Calculated properties

At the r2SCAN meta-GGA level, a Mo13W2(100) slab [P-1] (10.2 Å film) shows a ⟨dNN⟩ of 2.601 Å, a slab thickness between the outermost nuclei of 9.529 Å and a minimum interatomic distance of 2.509 Å. According to PET-OMat-S (machine-learned potential), CoMnS4V [Cm] has a cell volume per atom of 14.2 A^3/atom. According to HSE06 hybrid DFT, W-site vanadium in GeSi3TaW [P4mm] (1 in 4) has a substitutional energy of -0.37 eV. At the HSE12s level, a free-standing 2D crystal of Se6Sn2V [R-3] (1 layer) (remark: not the ground state; doubtful) shows an electronic density of states near the Fermi level (within about 0.2 eV) of 0.243 states/eV per atom. According to SevenNet-0 (machine-learned potential), a BaCrS2(100) slab [P4/nmm] (11.4 Å film) has an E_surf of 0.45 J/m2. At the DFT (PBEsol) level, Cu-site Ag (Ag_Cu) in Au5BiCu [P4/mmm] (1 in 4) shows a substitutional energy of -0.03 eV. According to DFT (PBEsol), a Co2CuNi(11-20) slab [P3m1] (6.2 Å film) has an electronic density of states near the Fermi level (within about 0.2 eV) of 1.005 states/eV per atom, an electron spin polarization in an energy window around EF of -67.38 % and a largest atomic spin magnetic moment of 1.912 Bohr magnetons. At the DFT (PBEsol) level, an Al2Ga3PSb4(11-20) slab [R3m] (8.5 Å film) shows an E_surf of 0.54 J/m2. At the HSE06 hybrid DFT level, a neutral Ti-on-Ca antisite defect (Ti_Ca) in CaGeIr2Ti [I-4m2] (25-atom cell, from the pure elements) (remark: doubtful: it includes the strain energy of another functional's geometry) shows a formation energy of 0.94 eV. At the DFT-LDA level, an In2NiY(001) slab [Cmcm] (14.5 Å film) (remark: doubtful: it includes the strain energy of another functional's geometry) shows an E_surf of 1.58 J/m2. At the HSE06 hybrid DFT level, Cs2K2CdP2 [R-3m] shows a cell length a of 5.858 Å and a unit-cell edge length c of 29.29 Å. According to r2SCAN meta-GGA, the (10-10) surface of Ca3Mg4Y2 [P-3m1] (9.5 Å film) has a calculated band-gap energy of 0.00 eV.